When the band of the bend of SiH bonded to three Si (4 modes per cell) at the reacting site after the step SiH3CH3(g) → SiH3* + CH3* (at two bonded surface atoms (bare Si and bare Si)) on otherwise H-passivated (110) surface of Si (cell covering 1.3 square nanometres) is calculated with PBEsol (remark: not checked against measurements; the product may have lower forms; rough, from few k-points), the infrared intensity per cell, sum of the two in-plane polarizations is 990 km/mol.
When the Ag_{In} defect in bixbyite In2O3 (No. 206) (charge -1, spin 1/2, on the In site with 6 O at a mean 2.19 Å, about C2 symmetry, nucleus: In with 6 O at 2.13 to 2.25 Å, 3.43 Å from the atom with the most spin, mean of 2 alike) is calculated with HSE06 (remark: the isotropic part lacks core polarization), the A_iso(¹¹⁵In) is -20.2 MHz and the ¹¹⁵In dipolar hyperfine coupling T (A∥ = A_iso + 2T) is 0.28 MHz.
When the reaction HfI3* + F* + HI(g) → HfI4* + HF(g) at a top Hf atom (originally bonded to 6 F) on HfOF2 (amorphous) (simulation cell with a 1.39 nm² cross-section parallel to the surface) is calculated with HSE06-D3(BJ)//r²SCAN+rVV10 (remark: not checked against measurements; a state may be metastable; one site of one small amorphous model), the reaction energy of the ligand uptake step is 0.58 eV.
We ran PBEsol on the band of the bend of OH bonded to Si (the higher in wavenumber of 2 such; one mode per cell) at the reacting site before the step Ta-O-H* + HfCl4 → Ta-O-HfCl3* + HCl (earlier: TaCl5 binds at O-H and loses Cl as HCl, then H2O replaces the grafted group's Cl with OH, releasing HCl (four times)) on hydroxylated α-cristobalite SiO2(101) (single silanols, 4.9 OH/nm²) (cell covering 1.6 square nanometres) (remark: not checked against measurements; rough, from few k-points) and found that its infrared intensity per cell, sum of the two in-plane polarizations is 46 km/mol.
When Ge (Fd-3m) doped with 0.781 at.% substitutional Pb (3.4×10²⁰ cm⁻³) (neutral dopants in a periodic supercell, undoped r2SCAN lattice parameters, without SOC, CBM taken at L) is calculated with r2SCAN (remark: not checked against measurements), the doping-induced valence band edge shift (aligned at the host cores) is 0.024 eV, the spectral weight retained by the valence band edge is 98 %, the lead character of the valence band edge is 1.6 %, the CBM energy of the doped crystal relative to the pristine CBM, after alignment at the host cores is 0.002 eV, the remaining spectral weight at the bottom of the conduction band is 99 % and the Pb contribution to the conduction band minimum is 0.7 %.
We ran r²SCAN ΔSCF on HSE06 geometries on an N atom (bonded to 4 Ga at 1.94 to 2.06 Å; 2.3 Å from the defect's centre; 1.4 Å into the GaN from the interface at the Ga face (0001) of GaN) at interstitial H (charge -1; 2.7 Å into the GaN from the interface at the Ga face (0001) of GaN) in a stack of Al2O3/GaN(0001) stack (remark: atoms' shifts narrowly missed their lab check; one small model of the interface; the glass has partly ordered) and found that its ΔBE (N 1s, same atom, with defect minus without) is -0.67 eV.
When a regular Si atom (as a self-trapping site) (charge -2; 1.4 Å into the amorphous SiO2 from the interface; nearest its centre are Si at 0.0 Å, O at 1.7 Å and O at 1.7 Å) in a stack of monoclinic HfO2(001) on amorphous SiO2 is calculated with PBEsol on HSE06 geometries (remark: atoms' shifts narrowly missed their lab check; one small model of the interface; atoms move off their sites), the defect-induced initial-state Hf 4f CLS of a single atom at 3.1 Å from the centre of the defect is -0.70 eV, the defect-induced initial-state O 1s CLS of a single atom at 3.3 Å from the centre of the defect is -0.47 eV, the initial-state O 1s core-level shift (CLS) in binding energy due to the defect for a single atom at 3.4 Å from its centre (lower in value of 2 inequivalent sites there) is -0.56 eV, the initial-state ΔBE(O 1s) due to the defect (single atom, higher ΔBE of 2 site types 3.4 Å from defect center) is -0.48 eV, the defect-induced initial-state Hf 4f CLS of a single atom at 3.6 Å from the centre of the defect is -0.27 eV and the defect-induced initial-state Si 2p CLS of a single atom at 3.6 Å from the centre of the defect is -0.41 eV.
When a surface Mo atom (bonded to 2 O and 10 Mo, and to N of the adsorbate; 1.0 Å below the adsorbate-free surface's top heavy atom) beside the adsorbed product of the step SiH3(NiPr2) → SiH3* + NiPr2* on (110) surface of molybdenum with a 2×1 superstructure of oxygen in threefold hollows at half-monolayer coverage (surface coverage 0.89 nm⁻²) is calculated with r²SCAN ΔSCF on r²SCAN+rVV10 geometries (remark: its lab check passed, but had no case like this; the product may have lower forms), the EB(Mo 3d5/2) (EF = 0, calibrated to one experimental line) is 228.35 eV, the ΔEB(Mo 3d5/2) relative to the substrate line is 0.46 eV, the initial-state contribution to the Mo 3d5/2 core-level shift relative to the substrate peak is 0.53 eV and the Mo 3d5/2 final-state shift vs. the substrate line is -0.07 eV.
We ran HSE06 ΔSCF on r²SCAN+rVV10 geometries on a surface Zr atom (bonded to 6 O, and to N of the adsorbate; 0.8 Å below the adsorbate-free surface's top heavy atom; one of 2 alike) beside intact adsorbed Zr(NEtMe)4 on bare (-111) surface of monoclinic ZrO2 (surface coverage 0.75 nm⁻²) (remark: its lab check passed, but had no case like this; less sure for a transition metal in a compound) and found that its ΔEB(Zr 3d5/2) relative to the substrate line is -0.30 eV.
When the second transition state in the aqueous oxidation of the Ga-P bond of GaCl2(H2O)-PH2 (a cluster model of GaP) by H2O2 (3 further explicit waters, etchant at 1 mol/L, multistep oxidation; at this point: Ga-O forms and 3 H transfers) is calculated with B3LYP-D4/C-PCM, the gallium–phosphorus separation along the bond to the leaving group is 2.489 Å, the imaginary-mode frequency νi (magnitude) is 618 1/cm, the bond-forming Ga–O distance is 2.044 Å and the forming bond–leaving group bond angle is 81 deg.
We ran r²SCAN+rVV10//rev-vdW-DF2 on the splitting of Al(CH3)3* into Al(CH3)2* and CH3* on the aluminum-terminated (100) face of RuAl already carrying 14.9 adsorbed fluorine atoms per square nanometer (1.07 nm² of surface per periodic cell) (remark: the same calculation in rev-vdW-DF2 missed its lab check on clean surfaces' barriers; the surface itself rearranges; any barrier to entering the layer is left out) and found that its ETS relative to the gas-phase reactant is -0.37 eV.
We ran optB88-vdW//rev-vdW-DF2 on the reaction acac* + CH3CH2OH* → Hacac* + CH3CH2O* on Pt(111) (Hacac: acetylacetone (enol), acac: acetylacetonate) (remark: the same calculation in rev-vdW-DF2 missed its lab check; the top lies below the separated reactants or products) and found that its activation energy Ea (reference: reactants adsorbed separately) is 0.17 eV.
We ran HSE06 ΔSCF on r²SCAN+rVV10 geometries on a C atom (bonded to 2 H, O and C) of intact adsorbed BuOH on hydroxylated anatase TiO2(001) surface (4.7 terminal OH/nm²) (surface coverage 0.78 nm⁻²) (remark: not checked against measurements; the real surface's full reconstruction is left out) and found that its core-level C 1s binding-energy shift (relative to C bonded to 2 H, O and C in gaseous BuOH) is 0.07 eV.
We ran r2SCAN on a near-interface O interstitial at Al2O3 on Al0.25Ga0.75N(0001) (0.9 Å into the amorphous Al2O3 from interface 1, the Ga face, (0001), of Al0.25Ga0.75N against Al2O3, bonded to 3 Al at charge +1, bonded to 3 Al at charge -2, Fermi level at the VBM of Al0.25Ga0.75N, against O2 molecules) (remark: one site in one model; not checked against measurements) and found that its E^f (q = -1) is 1.82 eV and its E^f (q = -2) is 2.85 eV.
We ran LAK on r²SCAN geometries on a Ga atom (bonded to 5 O; 3.83 Å from the defect) at an O vacancy (charge 0; the missing O was bonded to 1 In and 3 Ga; nearest metals Ga at 1.6 Å, Ga at 1.7 Å, Ga at 2.3 Å, In at 2.7 Å and Ga at 3.2 Å) in a-InGaO (In:Ga = 1:2) (remark: such values missed their lab check; a learned potential made the glass) and found that its ⁷¹Ga quadrupolar coupling constant C_Q is -19.9 MHz.
When solid Fe(C7H5Cl2)(C5H5) (C7H5Cl2 has SMILES ClC(Cl)=C[c-]1cccc1) (molecular crystal, space group P21/c, 4 formula units per primitive cell) is calculated with r²SCAN+rVV10//rev-vdW-DF2 (remark: the same calculation in rev-vdW-DF2 missed its lab check on differences between like compounds; melting and decomposition are ignored), the log10(p_vap/Pa) at 25 °C is -1.9, the log10(p_vap/Pa) at 50 °C is -0.4, the log10(p_vap/Pa) at 100 °C is 1.8, the log10(p_vap/Pa) at 150 °C is 3.6 and the solid–vapour equilibrium temperature at 1 Torr is 380 K.